Calculated properties

When a surface Al atom (bonded to F and 3 N; 1.7 Å below the adsorbate-free surface's top heavy atom) beside intact adsorbed SiH4 on AlN(0001), with three F for every four top Al atoms (coverage 1.00 per nm²) is calculated with PBEsol ΔSCF on r2SCAN+rVV10 geometries (remark: its lab check passed, but had no case like this; the slab has an unscreened polarization field; the slab's own field lowers the top's lines by roughly 0.55 eV against the substrate's; a bond of the surface opens), the core-level Al 2p3/2 binding-energy shift (relative to the substrate's own line) is -0.32 eV.
When an Al atom (bonded to O and 2 C, and to N of the surface) of intact adsorbed AlMe2(OiPr) on Si(100)-(2×1):H,NH₂ with one of each on every dimer and all NH₂ along the same edge of the row (adsorbate coverage of 0.85 per nm²) is calculated with r2SCAN ΔSCF on r2SCAN+rVV10 geometries (remark: not checked against measurements), the core-level Al 2p3/2 binding-energy shift (relative to Al bonded to O and 2 C in gaseous AlMe2(OiPr)) is -2.66 eV, the initial-state part of the Al 2p3/2 shift (relative to Al bonded to O and 2 C in gaseous AlMe2(OiPr)) is -1.23 eV and the final-state (screening) part of the Al 2p3/2 shift (relative to Al bonded to O and 2 C in gaseous AlMe2(OiPr)) is -1.43 eV.
We ran r2SCAN ΔSCF on r2SCAN+rVV10 geometries on a surface Al atom (bonded to 3 O, and to Cl of the adsorbate; 0.7 Å above the adsorbate-free surface's top heavy atom) beside intact adsorbed WOCl4 on bare, unpassivated (0001) surface of the α polymorph of Al₂O₃ (adsorbate coverage of 0.73 per nm²) (remark: its lab check passed, but had no case like this; partly dissociated, with a bond stretched by over 18%; at best metastable, as a reacted form is lower; a bond of the surface opens) and found that its core-level Al 2p3/2 binding-energy shift (relative to the substrate's own line) is 0.63 eV, its initial-state part of the Al 2p3/2 shift (relative to the substrate's own line) is 0.46 eV and its final-state (screening) part of the Al 2p3/2 shift (relative to the substrate's own line) is 0.17 eV.
We ran PBEsol ΔSCF on r2SCAN+rVV10 geometries on an Al atom (in AlCl; bonded to Cl, and to 3 O of the surface) of the adsorbed product of the step O-H* + O-AlCl2* → (O)2AlCl* + HCl (earlier: AlCl3 monomer binds at O-H and loses Cl as HCl) on α-cristobalite SiO₂(101) surface with 4.9 single silanol groups per nm² (adsorbate coverage of 0.61 per nm²) (remark: not checked against measurements; the product may have lower forms) and found that its core-level Al 2p3/2 binding-energy shift (relative to Al bonded to 3 Cl in gaseous AlCl3) is -1.79 eV.